Calculated properties

Q: What does r²SCAN on r²SCAN+rVV10 geometries give for paired La_Hf and V_O at the 180° DW on (010) in o-Hf0.5Zr0.5O2 (Pca2_1) (charge state +1, 3-fold O site, defect positions (0, 0, 0) and (-0.25, -0.25, -0.25) in the cell of the nonpolar parent phase, alternating cation layers along c, tetragonal pattern and polar-layer registry preserved, 1 defect/53 Å² of wall, O atoms stay in their cation tetrahedra as the wall advances) (remark: not checked against measurements)?
A: The pristine-wall migration barrier for the same area of wall is 0.158 eV.